Calculated properties

AlAs (F-43m) with Ge on 3.12% of the Al sites (6.8×10²⁰ cm⁻³), periodic array of neutral dopants, at the undoped r2SCAN lattice, no spin-orbit coupling
functional: TASK on r2SCAN geometries
remark: not checked against measurements
calculated first moment of the majority-spin Ge s-derived in-gap band, measured from the VBM: 1.99 eV
calculated majority-spin Ge s gap-level bottom above the VBM: 1.77 eV
calculated majority-spin Ge s gap-level top, E − E_VBM: 2.06 eV
electron filling of the spin-majority Ge s-derived gap level: 98 %
Ge-projected weight of the majority-spin Ge s level within the bandgap: 31 %